First-principles data

DFT-r2SCAN run on TlY(AsO4)2 (I-4m2) finished: Tl 6s PDOS per atom integrated over occupied states = 0.7, occupied Tl 6s band center relative to the valence band maximum = -5.18 eV, Tl 6p PDOS per atom integrated over occupied states = 0.7, occupied Tl 6p band center relative to the valence band maximum = -3.31 eV, Y 4d PDOS per atom integrated over occupied states = 1.1, occupied Y 4d band center relative to the valence band maximum = -2.61 eV
DFT-r2SCAN run on V2MoRh9 (R3m) finished: V 3d PDOS per atom integrated over occupied states = 3.7, band center ε_3d − EF of occupied V states = -2.41 eV, Mo 4d PDOS per atom integrated over occupied states = 5.1, band center ε_4d − EF of occupied Mo states = -3.40 eV, Rh 4d PDOS per atom integrated over occupied states = 8.2, band center ε_4d − EF of occupied Rh states = -3.31 eV